When Mg on Al's site next to Zn on Al's site in α-Al2O3 (R-3c) (charge +1, spin 3/2, about C1 symmetry, nucleus: Al with 6 O at 1.83 to 1.99 Å, 6.6 Å from the atom with the most spin) is calculated with hybrid DFT (HSE06), the ²⁷Al quadrupolar coupling constant is -2.60 MHz, the asymmetry parameter of the electric-field-gradient (EFG) tensor is 0.13, the N↑ − N↓ in the atom's Voronoi cell is -0.008 electrons, the s-orbital spin population in the atom's PAW sphere is -0.003 electrons, the p-orbital spin population in the atom's PAW sphere is -0.004 electrons and the d contribution to the site's PAW-sphere spin magnetisation is -0.001 electrons.